r2SCAN gives Ag2ZrSe3 (No. 36) (remark: doubtful: it includes the strain energy of another functional's geometry) a ΔHf of -0.71 eV per atom.